First-principles data

With r2SCAN, we obtain for Li3OsCl8 in No. 21 an electron density of states mass of 5.9 m_e, an effective density of conduction states at 300 K of 3.6e+20 per cm³, a distance to the next conduction band of its spin of 0.09 eV, a hole mass of 3.6 m_e, a hole density of states mass of 6.9 m_e and an effective density of valence states at 300 K of 4.5e+20 per cm³.

Calculations on Fr2PtO2 in No. 139 with r2SCAN+rVV10 yield an electron effective mass of 41.00 m_e.